{"formula": "Ti3WAl2", "sg": "P4/mmm, No. 123", "xc": "vdW-DF3-opt2", "average volume per atom [A^3/atom]": 16.0}